First-principles data

| Formula | Space group | Case | Functional | Remark | Result | experiment |
|---|---|---|---|---|---|---|
| cubic Sr3GeO5 | No. 215 | neutral missing strontium atom (VSr), calculated in a cell of 36 atoms | PBEsol | - | calculated largest Eg near the Fermi energy 2.949 eV; calculated HOMO-LUMO gap 0.000 eV | - |
| monoclinic In3ZnBa6Ge4 | No. 5 | - | LDA | doubtful: it includes the strain energy of another functional's geometry | ΔE_mix vs. Immm Ba3Zn2Ge2 and Immm Ba3In2Ge2 3.890 meV atom⁻¹ | - |
| trigonal BeSrSbH (11-20) surface | No. 156 | 8.4 Å slab | r2SCAN | - | calculated electronic band gap 1.52 eV | - |
| BaScZn2 | P4/mmm | (110) surface, 5.0 Å film | optB88-vdW | - | electron work function 1.81 eV | - |
| monoclinic NiRh2YB | No. 10 | substitutional carbon impurity at the boron site (CB), on 1 of 6 sublattice sites | HSE12 | - | density of states within about 0.4 eV of the Fermi energy 0.197 states/eV per atom | - |
| triclinic AlAg2AsS4 | No. 1 | substitutional tin impurity at the arsenic site (SnAs), on 1 of 4 sublattice sites | TASK | - | net spin magnetic moment per cell 0.992 μB; maximum atom-resolved spin moment 0.222 μB | - |
| YbSn3 | Pm-3m | - | BEEF-vdW | doubtful: it includes the strain energy of another functional's geometry | E_form -0.41 eV atom⁻¹ | formation enthalpy -42.1 kcal/mol (AuCu3 type) |
| orthorhombic AgCaGe2 (110) surface | No. 62 | 9.2 Å slab | HISS | - | calculated electronic band gap 0.00 eV | - |
| orthorhombic UO2Br | No. 63 | - | rVV10 | - | maximum atom-resolved spin moment 0.862 μB | - |
| tetragonal Al2AuTi3 (110) surface | No. 123 | 4.0 Å slab | EAM (force field) | - | surface energy 1.16 J m-2 | - |
| orthorhombic Cu2GeSe2Te (100) surface | No. 44 | 8.1 Å slab | PBEsol | - | ionization energy 4.75 eV | - |
| tetragonal AlInLi2Se4 | No. 121 | neutral missing indium atom (VIn), calculated in a cell of 40 atoms | AK13 | - | net spin magnetic moment per cell 1 μB; maximum atom-resolved spin moment 0.293 μB | - |
| MnFeGe | Cmcm | - | PBEsol | - | lattice constant a 4.042 Å; unit-cell edge length b 6.999 Å; c 4.951 Å; density ρ 8.698 g/cm3; ⟨dNN⟩ 2.381 Å; mean bond length at the Fe site for 11-fold coordination 2.527 Å | - |
| LaAgOSe | P4/nmm | Cd substituting for Ag, 1 in 8 | r2SCAN | - | substitutional energy 0.84 eV | - |
| orthorhombic Al2In3N2P3 (010) surface | No. 44 | 5.8 Å slab | HSE06 | - | surface energy 1.04 J m-2 | - |
| rhombohedral SrBa2TeO6 | No. 148 | substitutional calcium impurity at the strontium site (CaSr), on 1 of 4 sublattice sites | HSE06 | - | calculated largest Eg near the Fermi energy 5.273 eV; calculated HOMO-LUMO gap 5.273 eV | - |
| trigonal Pt2ZrSe4Te2 | No. 156 | neutral antisite zirconium on the platinum sublattice (ZrPt) (next to 3 Se and 3 Te), calculated in a cell of 36 atoms | r2SCAN+D3(BJ) | - | average outward displacement of the defect's nearest neighbors 0.167 Å; largest displacement of a host atom 0.199 Å | - |
| Ca3CrN3 | Cmcm | neutral Ca vacancy (site 1 of 2), 28-atom cell, from the pure elements | HSE06 | doubtful: it includes the strain energy of another functional's geometry | E_f 1.97 eV | - |
| trigonal Zn5HgSe2Te4 | No. 143 | neutral antisite mercury on the zinc sublattice (HgZn) (next to 2 Se and 2 Te), calculated in a cell of 36 atoms | r2SCAN | - | calculated largest Eg near the Fermi energy 0.863 eV; calculated HOMO-LUMO gap 0.863 eV | - |
| Sn2MoHfSe8 | - | two-dimensional structure | HSE06 | - | density of states within about 0.4 eV of the Fermi energy 0.237 states/eV per atom | - |
| SrSn2Te3 | Pmc21 | Ge substituting for Sn (6-fold site), 1 in 8 | M06-SX | - | calculated largest Eg near the Fermi energy 0.943 eV; calculated HOMO-LUMO gap 0.943 eV | - |
| trigonal MoWSTe3 | No. 156 | substitutional phosphorus impurity at the sulfur site (PS) (next to 3 Mo), on 1 of 6 sublattice sites | rVV10 | - | calculated HOMO-LUMO gap 0.000 eV | - |
| tetragonal tungsten trioxide | No. 113 | substitutional rhenium impurity at the tungsten site (ReW), on 1 of 8 sublattice sites | r2SCAN+rVV10 | doubtful: the cell isn't fully relaxed | calculated largest Eg near the Fermi energy 0.928 eV; calculated HOMO-LUMO gap 0.000 eV | undoped WO3 (phase not stated): band gap 2.8 eV (indirect, approximate) |
| hexagonal iron germanide (10-11) surface | No. 191 | 10.6 Å slab | HSE12s | doubtful: it includes the strain energy of another functional's geometry | surface energy 1.77 J m-2 | - |